Simulation summary

[SevenNet-l3i5 (machine-learned potential)] InRuCaBaO6 [F-43m] (remark: not the ground state): formation energy = -1.8 eV per atom
[PBEsol] CsCaBiBr6 (cesium calcium bismuth bromide) [P-31m]: formation energy = -1.5 eV per atom
[r²SCAN] intermetallic Mo3Co3Cu [R3m] (remark: doubtful): formation energy = 0.3 eV per atom
[r²SCAN] Cs2BaCd2Te4 [C2/m]: formation energy = -1.2 eV per atom